First-principles data

crystal, symmetry, case, functional, remark, result
dissociation of [Al(NH2OH)(H2O)5]³⁺ into [Al(NH2OH)(OH)(H2O)4]²⁺ and H⁺ in water, -, "ligand, in any protonation state: hydroxylamine", ωB97M-V/SMD//B3LYP-D4 with no outer waters and a literature proton hydration energy, this method missed its lab check; the method's mean absolute error on like measurements is 4.1 log units, acid ionization constant (pK_a) at 25 °C -3.9; ΔrG° at 25 °C -22.3 kJ mol⁻¹
ordered Hf0.5Zr0.5O2, Pc, "C-F pair (C_O–F_O), polar orthorhombic phase, Hf and Zr in alternate (001) planes, charge +1, on the O site with 2 Zr at 2.04 to 2.16 Å and 1 Hf at 2.13 Å and the O site with 2 Hf at 2.04 to 2.13 Å and 1 Zr at 2.17 Å", r²SCAN, -, Bader partial charge q on one oxygen atom lying 4.0 Å from the defect center -1.30 e; Bader partial charge q on one oxygen atom lying 5.0 Å from the defect center -1.33 e; Bader partial charge q on one oxygen atom lying 5.6 Å from the defect center -1.32 e
alpha-quartz SiO2, P3_221, "substitutional Os impurity at the Si site, ground-state configuration in each charge state", HSE, not checked against measurements, "relaxation volume ΔV_rel of the -1 charge state, Fermi energy at the valence band edge 14.6 Å3; relaxation volume in charge state -1 with the Fermi level at the conduction band minimum -2.2 Å3"
pair of neutral Be and C atoms in vacuum, -, "energy: CM frame, scattering: classical, potential: repulsive part, state: lowest found", scalar-relativistic ωB97M-V, not checked against measurements, momentum-transfer cross section at 100 eV 0.903 Å²; momentum-transfer cross section at 300 eV 0.384 Å²; momentum-transfer cross section at 1000 eV 0.130 Å²; momentum-transfer cross section at 3000 eV 0.0365 Å²
"conversion of one RhF6(g) with 3 CH3CH(CH3)OH(g) to Rh(s), releasing 3 CH3C(CH3)O(g) and 6 HF(g)", -, -, RPBE//rev-vdW-DF2, "this method missed its lab check, putting depositions too far uphill", reaction energy from total electronic energies -5.59 eV; reaction Gibbs energy at 200 °C with all gaseous species at partial pressures of 1 bar -9.61 eV; reaction Gibbs energy at 300 °C with all gaseous species at partial pressures of 1 bar -10.38 eV; reaction Gibbs energy at 400 °C with all gaseous species at partial pressures of 1 bar -11.14 eV
Pt2MoSi3, Pmc2_1, "relaxed using the r2SCAN functional, a the shortest axis and b the longest", LAK, -, ballistic conductance per unit area across the (111) plane 0.342 ×10¹⁵ S/m²
gas-phase reaction YCp3(py) → YCp3 + pyridine, -, py: pyridine, a collision-limit estimate on r2SCAN-D4//PBE0-D3(BJ), not checked against measurements, "log10(k∞,max/s⁻¹) at 200 °C 10.2; log10(k∞,max/s⁻¹) at 300 °C 11.6; log10(k∞,max/s⁻¹) at 400 °C 12.5"
SrTiO3 in its perovskite form, -, "(001) film at 0% biaxial strain, space group Cc, pseudocubic axes a ≤ b, single domain at 0 K and fixed strain", GGA-PBEsol, "the same calculation in r2SCAN+rVV10 missed its lab check; functionals disagree on how polar it is; seems to include a switch that may be irreversible; the cell is polar, so this may be a frozen ferroelectric's response; its symmetry isn't settled; r2SCAN+rVV10 missed a lab check of how strain shifts anatase's soft mode; omits the quantum motion that keeps real SrTiO3 non-polar", out-of-plane ΔP at 1 MV/cm (softer polarity) 34.81 μC cm⁻²; stored energy density at an out-of-plane field of 1 MV/cm in the softer direction 4.25 J/cm³
TaC, Fm-3m, "F at an interstitial site, F kicks out one C and occupies its site, HF and H2 partial pressures of 1 bar each, neglecting compound formation", PBEsol on rescaled r2SCAN geometries, not checked against measurements, log10 of the equilibrium concentration of dissolved F in atoms per host atom at 100 °C -79.5; log10 of the equilibrium concentration of dissolved F in atoms per host atom at 400 °C -45.6; log10 of the equilibrium concentration of dissolved F in atoms per host atom at 800 °C -29.8
low-density amorphous structure of InGaZnO4 at 4.75 grams per cubic centimetre, -, "O atom (bonded to 1 In, 2 Ga and 1 Zn; 3.33 Å from the defect) at interstitial H (charge -1; as H on metal; nearest metals In at 1.8 Å, Ga at 3.0 Å, Ga at 3.0 Å, In at 3.0 Å and Zn at 3.1 Å)", r²SCAN, such values missed their lab check; a learned potential made the glass; usually not the lowest form at this charge, C_Q(¹⁷O) -3.33 MHz; ηQ 0.67
gas-phase oxidative addition Ru(tmm)(CO)2 + CH3CH2I → Ru(C2H5)(tmm)I(CO)2, -, tmm: trimethylenemethane, PBE0-D3(BJ)//ωB97X-D3(BJ), the same calculation in ωB97M-V missed its lab check on activation energies; backside and radical paths weren't searched, activation enthalpy ΔH‡ at 298 K for the singlet pathway from isolated reactants 50.8 kJ mol⁻¹
amorphous In2O3, -, "O atom (bonded to 3 In at 2.10 to 2.13 Å), defect-free, quenched sample 2", LAK on r2SCAN geometries, such values missed their lab check; a learned potential made the glass, C_Q(¹⁷O) 4.89 MHz
SiH2Cl* → SiHCl* + H* on Co/Si-terminated CoSi2(110), -, -, rev-vdW-DF2, this method missed its lab check, activation barrier relative to the adsorbed reactant 0.11 eV
surface-bound CH2C(CH)CH2 on aluminum-terminated RuAl(100), -, -, rev-vdW-DF2, this method missed its lab check, formation energy ΔEf with respect to gaseous CH4 and H2 3.50 eV
h-BN, P63/mmc, "vacancy of B next to interstitial H, at the measured lattice, charge 0, spin 1, about C2v symmetry, nucleus: B with 3 N at 1.40 to 1.45 Å, 1.4 Å from the atom with the most spin, mean of 2 alike, the higher in isotropic coupling's size of 2 such", HSE, in a test radical the isotropic part was over 25% off the all-electron value, isotropic ¹¹B hyperfine coupling constant -7.18 MHz; ¹¹B anisotropic hyperfine constant b (A∥ = a + 2b) 3.45 MHz
Ni3Si, Pm-3m, Si vacancy, r²SCAN, this method missed its lab check on diffusion in compounds; uses lower magnetic states in which it wasn't relaxed, effective formation energy at 300 °C and exact stoichiometry 2.03 eV
gas-phase reaction In(OtBu)3 + H2O → In(OH)(OtBu)2 + tBuOH, -, -, ωB97M-V//PBE0-D3(BJ), not checked against measurements; the saddle lies below the separated products; the reactants first form a complex; the barrier from the reactants' complex may be much higher, "ΔH^‡ at 298 K for one step, referenced to isolated reactants -53.4 kJ mol⁻¹; apparent Gibbs free energy barrier of the single step at 298 K and 1 bar, relative to infinitely separated reactants -9 kJ mol⁻¹; apparent Gibbs free energy barrier of the single step at 500 K and 1 bar, relative to infinitely separated reactants 21 kJ mol⁻¹; apparent Gibbs free energy barrier of the single step at 700 K and 1 bar, relative to infinitely separated reactants 51 kJ mol⁻¹"
C, Fd-3m, "Cl on C's site, charge +1, spin 1, about C2v symmetry, nucleus: C with 4 C at 1.52 to 1.55 Å, 2.26 Å from the atom with the most spin, mean of 2 alike", r2SCAN on HSE06 geometries, -, Voronoi spin population of the atom 0.023 electrons
an adlayer of atomic F on Si-terminated MnP-type RhSi(011) (axes b < a < c), -, 1.58 nm² cell, rev-vdW-DF2, "not checked against measurements; the surface itself rearranges; lies above a mixture of thinner and denser layers in rev-vdW-DF2; may be far too high, as forms that rebuild the surface were set aside", "E_f per adsorbate at 10.1 nm⁻² (average, referenced to F2(g)) -3.65 eV"
Al(iPr-amd)Cl2 adsorbed on Al/Co-terminated CoAl(110), -, "iPr-amd: N,N'-diisopropylacetamidinate", rev-vdW-DF2, this method missed its lab check on binding energies; the program warned about an electronic state, Gibbs free energy change on adsorption (harmonic) at 200 °C and 10 Pa -0.02 eV; Gibbs free energy change on adsorption (harmonic) at 300 °C and 10 Pa 0.32 eV; Gibbs free energy change on adsorption (harmonic) at 400 °C and 10 Pa 0.65 eV
SiO2 on the polar faces of 4H-SiC, -, C atom (bonded to 4 Si at 1.78 to 1.87 Å; 2.7 Å from the defect's centre; 1.6 Å into the 4H-SiC from the interface at the Si face (0001) of 4H-SiC) at interstitial H (charge -1; 0.6 Å into the amorphous SiO2 from the interface at the Si face (0001) of 4H-SiC) in a stack, PBEsol ΔSCF on HSE06 geometries, atoms' shifts narrowly missed their lab check; one small model of the interface, "ΔBE (C 1s, same atom, with defect minus without) 0.07 eV; ΔEB^initial(C 1s) vs. the same atom without the defect 0.11 eV; final-state contribution to the C 1s core-level shift relative to the same atom without the defect -0.04 eV"
amorphous In-Ga-Zn-O (In:Ga:Zn = 2:1:1), -, "O atom (bonded to 2 In, 1 Ga and 1 Zn; 3.98 Å from the defect) at interstitial H (charge -1; as a hydroxyl; nearest metals In at 2.5 Å, Zn at 2.6 Å, Ga at 2.6 Å, In at 2.6 Å and In at 3.0 Å)", r²SCAN, "such values missed their lab check; a learned potential made the glass; it may ionize in a larger cell; metals trap two of the electrons, and in HSE06 such forms are almost never as stable as charge +1; includes a lasting rearrangement of the glass; the sign means little, as η is near 1", C_Q(¹⁷O) 1.75 MHz; ηQ 0.99
cubic Y2O3, -, "Y vacancy, charge 0, spin 1/2, on the Y site with 6 O at a mean 2.28 Å, about C2 symmetry, nucleus: O with 4 Y at 2.29 to 2.31 Å, 2.87 Å from the atom with the most spin, mean of 2 alike", r2SCAN on HSE06 geometries, -, nuclear quadrupole coupling constant of ¹⁷O 1.06 MHz; Voronoi spin population of the atom 0.024 electrons
3-layer stack of GaSe in AbbA CaaC AccA stacking, -, "stacking order: bottom → top, anions: uppercase", rev-vdW-DF2, not checked against measurements, site-averaged electrostatic potential difference φ_2 − φ_1 (layers indexed bottom to top) 36.0 mV; site-averaged electrostatic potential difference φ_3 − φ_2 (layers indexed bottom to top) -11.7 mV
"Gd- and F-doped o-HfO2 (Pca2₁), Gd on 6.25% of cation sites and F on 3.12% of anion sites", -, "relaxed lattice parameters and positions (zero stress), one Hf30Gd2O62F2 SQS, no configurational averaging", r2SCAN+rVV10, not checked against measurements, bulk modulus (Voigt–Reuss–Hill average) 221 GPa; shear modulus G (VRH) 113 GPa
Si(100)(2×1) with H–Si–Si–H dimers after replacement of H by F to a coverage of 1.7 × 10¹⁴ atoms/cm², -, "recoil ejection of SiF from the surface, single 8.683 eV recoil event, entire SiF fragment knocked perpendicularly away from the surface, initially held by 3 Si–Si bonds with its Si atom 1.51 Å lower than the highest atom, lateral cell area 1.18 nm², 0 K", r2SCAN molecular dynamics, -, instantaneous restoring force experienced by the SiF moiety at time 8.8 fs 3.47 eV/Å; instantaneous restoring force experienced by the SiF moiety at time 19.3 fs 4.61 eV/Å; instantaneous restoring force experienced by the SiF moiety at time 29.8 fs 2.83 eV/Å; instantaneous restoring force experienced by the SiF moiety at time 44.8 fs 1.32 eV/Å; instantaneous restoring force experienced by the SiF moiety at time 61.3 fs 1.17 eV/Å; instantaneous restoring force experienced by the SiF moiety at time 79.3 fs 1.10 eV/Å
gas-phase reaction YCp3 + HF → YCp2F + CpH, -, -, ωB97M(2)//PBE0-D3(BJ), not checked against measurements; the reactants first form a complex; the barrier from the reactants' complex may be much higher, "ΔH^‡ at 298 K for one step, referenced to isolated reactants -20.5 kJ mol⁻¹"
"4H-SiC(0001), with one H on each top Si atom", -, "reaction Si-H* + MoOCl4 → Si-(MoOCl4·H)*, 0.98 nm² cell", optB88-vdW//r2SCAN+rVV10, r2SCAN+rVV10 missed its lab check on barriers; on the hexagonally stacked one of this polytype's two terraces, ETS relative to the separated reactants 1.06 eV
"solution-phase Si-Si bond oxidation of SiF3-Si(SiH3)3 (Si cluster model, oxidizer: H2O2, solvent: water)", -, "reactants plus 3 explicit H2O, etchant conc. 1 M, multistep oxidative route", ωB97M-V/SMD//B3LYP-D4, this method missed its lab check, gas-phase electronic contribution to ΔG‡ at 25 °C -29.6 kJ mol⁻¹; implicit solvation contribution to the free energy barrier at 25 °C 27.7 kJ mol⁻¹; ΔZPE term of the free-energy barrier ΔG‡ at 25 °C 1.6 kJ mol⁻¹; thermal contribution to the activation enthalpy (excluding zero-point energy) at 25 °C -2.0 kJ mol⁻¹; entropic contribution (−TΔS‡) to the Gibbs free energy of activation at 25 °C 58.2 kJ mol⁻¹
a-InZnO (In:Zn = 2:1), -, "O atom (bonded to 2 In and 2 Zn; 3.46 Å from the defect) at interstitial H (charge +1; as a hydroxyl; nearest metals In at 2.6 Å, In at 2.6 Å, Zn at 2.7 Å, Zn at 2.8 Å and Zn at 3.0 Å)", LAK on r2SCAN geometries, "such values missed their lab check; a learned potential made the glass; includes a lasting rearrangement of the glass; the sign means little, as η is near 1", C_Q(¹⁷O) 1.79 MHz
amorphous SiCN:H dielectric whose H atomic fraction is 39% (represented by Si36N22C28H54), -, "reaction Si-H + HCl → Si-Cl + H2 of one molecule with one Si-H bond, one representative site: d(Si–H) = 1.49 Å, attacked Si neighbors 1 H + 2 N + 1 C, leaving H neighbors 1 Si", transition-state theory on r2SCAN+rVV10, not checked against measurements; the glass is a bond-switching model; may be several orders of magnitude too high; no tunnelling or back reaction, "log₁₀ of the elementary-step rate constant in s⁻¹ once the molecule has reached the bond, at 25 °C -12.9; log₁₀ k_eff (effective rate per bond in s⁻¹, equilibrium with 1 bar gas, 25 °C) -15.7"
a 6-atom Ru cluster on bare RuO2(110), -, "lowest form found, unreacted with the surface", GGA-PBEsol, the same calculation in r2SCAN+rVV10 missed its lab check; rests on an intact structure that is metastable against reacting with the surface; the slab's magnetism may be an artefact, energy cost of dividing into two surface-bound clusters with 4 and 2 atoms 2.38 eV; energy cost of dividing into two surface-bound clusters with 3 and 3 atoms 2.69 eV